formula; system; functional; remark; result
(001)-oriented anatase TiO2 after surface hydroxylation (4.7 × 10¹⁴ terminal OH groups/cm²); "surface Ti atom (bonded to 5 O, and to N of the adsorbate; 1.6 Å below the adsorbate-free surface's top heavy atom) beside intact adsorbed trisilylamine, coverage 0.78 per nm²"; PBEsol ΔSCF on r2SCAN+rVV10 geometries; "its lab check passed, but had no case like this; the real surface's full reconstruction is left out; its calibration, in a metal, may not carry over; less sure for a transition metal in a compound"; Ti 2p3/2 BE (vs. E_vac of the adsorbate-free surface, one-point calibration to experiment) 462.95 eV
clean TiN(100) slab; "surface Ti atom (bonded to 5 N, and to Cl and W of the adsorbate; level with the adsorbate-free surface's top heavy atom) beside reacted WCl6 (split into Cl4W (on N and Ti) and 2 × Cl (on Ti)), coverage 0.86 per nm²"; r2SCAN ΔSCF on r2SCAN+rVV10 geometries; "its lab check passed, but had no case like this; its calibration, in a metal, may not carry over; other products may be lower"; E_B(Ti 2p3/2) (E_F = 0, calibrated to one experimental line) 454.83 eV
clean C54 TiSi2(001) surface; "surface Ti atom (bonded to H and 8 Si, and to Si of the adsorbate; level with the adsorbate-free surface's top heavy atom) beside intact adsorbed SiH2, coverage 0.64 per nm²"; r2SCAN ΔSCF on r2SCAN+rVV10 geometries; "its lab check passed, but had no case like this; the thin slab distorts; the surface is metastable, as it has a lower form; its calibration, in a metal, may not carry over"; E_B(Ti 2p3/2) (E_F = 0, calibrated to one experimental line) 453.77 eV